crystal  symmetry  system  functional  remark  result
Ti3Mo2Pt  P4/mmm, tetragonal  (110) slab, 4.4 Å thick  HISS  -  density of states within about 0.2 eV of the Fermi energy 0.959 states/eV per atom
EuRu2As2  -  (101) thin film, ~8 Å thick  DFT-PBEsol  -  density of states within about 0.2 eV of the Fermi energy 1.415 states/eV per atom; spin polarization around the Fermi energy 40.45 %; highest spin moment of any atom 6.755 μB
Ta2Mo5  R-3m, rhombohedral  (0001) slab, 19.3 Å thick  r2SCAN+SOC  -  density of states within about 0.2 eV of the Fermi energy 0.568 states/eV per atom
VWTaC3  P3m1, trigonal  -  SG4  -  density of states within about 0.2 eV of the Fermi energy 0.495 states/eV per atom
LaYAu4  P4/mmm, tetragonal  (101) slab, 10.4 Å thick  DFT (r2SCAN)  -  density of states within about 0.2 eV of the Fermi energy 0.491 states/eV per atom
HfNbWC3  P3m1, trigonal  (11-20) slab, 6.3 Å thick  DFT (r2SCAN)  -  density of states within about 0.2 eV of the Fermi energy 0.483 states/eV per atom
Y7Pt2Se2  Imm2  (010) surface, 7.5 Å film  DFT-PBEsol  -  density of states within about 0.2 eV of the Fermi energy 1.169 states/eV per atom
Ti5Co4Cu  P4/mmm  -  DFT (LDA)  -  density of states within about 0.2 eV of the Fermi energy 1.335 states/eV per atom; spin polarization around the Fermi energy 1.37 %; highest spin moment of any atom 0.175 μB
MoRuIrO6  P3m1, trigonal  (11-20) slab, 6.9 Å thick  r2SCAN+rVV10  doubtful  density of states within about 0.2 eV of the Fermi energy 0.107 states/eV per atom; spin polarization around the Fermi energy 88.86 %; highest spin moment of any atom 1.204 μB
Fe5CoNi4  P4/mmm, tetragonal  (110) slab, 7.0 Å thick  r2SCAN+rVV10  -  density of states within about 0.2 eV of the Fermi energy 0.898 states/eV per atom; spin polarization around the Fermi energy -62.23 %; highest spin moment of any atom 3.235 μB
Ti4GaC2Se  P-6m2, hexagonal  (11-20) slab, 7.8 Å thick  DFT (r2SCAN)  -  density of states within about 0.2 eV of the Fermi energy 0.628 states/eV per atom
Nb2RhAl3  P6_3/mmc, hexagonal  (10-10) slab, 13.5 Å thick  DFT-PBEsol  -  density of states within about 0.2 eV of the Fermi energy 0.511 states/eV per atom
SrIrZnSn  R3m, rhombohedral  (11-20) slab, 8.8 Å thick  mBEEF  -  density of states within about 0.2 eV of the Fermi energy 0.408 states/eV per atom
MgAgSn  F-43m, cubic  (110) slab, 9.1 Å thick  r2SCAN+SOC  -  density of states within about 0.2 eV of the Fermi energy 0.563 states/eV per atom
Hf4NbZn5  P4/mmm, tetragonal  (101) slab, 6.5 Å thick  hybrid DFT (HSE06)  -  density of states within about 0.2 eV of the Fermi energy 0.725 states/eV per atom
Mg2Zn3Al2  -  (010) thin film, around 10 Å in thickness, indices relative to the ordered structure's axes, outermost Mg exchanged for Hg  DFT (r2SCAN)  -  density of states within about 0.2 eV of the Fermi energy 0.361 states/eV per atom
ScNiSn  P-62m, hexagonal  (10-10) slab, 18.5 Å thick  BEEF-vdW  -  density of states within about 0.2 eV of the Fermi energy 0.555 states/eV per atom
RuIrO4  I4_1md, tetragonal  (100) slab, 9.5 Å thick  DFT (LDA)  -  density of states within about 0.2 eV of the Fermi energy 0.650 states/eV per atom
BaAg4Zn4  I4/m  -  SG4  -  density of states within about 0.2 eV of the Fermi energy 0.376 states/eV per atom
MoMn2Al  -  (110) film, about 8 Å thick, with Ga for the outermost Al  DFT-PBEsol  -  density of states within about 0.2 eV of the Fermi energy 0.809 states/eV per atom; spin polarization around the Fermi energy -29.15 %; highest spin moment of any atom 1.982 μB
Ca2LaN2  R-3m, rhombohedral  (11-20) slab, 5.5 Å thick  r2SCAN+SOC  -  density of states within about 0.2 eV of the Fermi energy 0.310 states/eV per atom
Ti2NbMo3  Amm2, orthorhombic  (010) slab, 4.4 Å thick  DFT (r2SCAN)  doubtful  density of states within about 0.2 eV of the Fermi energy 1.288 states/eV per atom
Sc3Au2CuZn3  P-62m, hexagonal  (10-10) slab, 18.2 Å thick  DFT (r2SCAN)  -  density of states within about 0.2 eV of the Fermi energy 0.699 states/eV per atom
Ru2NiCu5  P3m1, trigonal  (11-20) slab, 5.1 Å thick  hybrid DFT (HSE06)  -  density of states within about 0.2 eV of the Fermi energy 0.420 states/eV per atom